Formula & Functional & Grain-boundary segregation free energy ΔG$_{seg}$ [eV] & ΔE$_{seg}$ (deepest site) [eV] & Solute-induced volume change ΔV per solute atom [Å^3] \\
\hline
Cu(Cl) alloy at 600 K & r2SCAN & -1.08 & -1.34 & 8.57 \\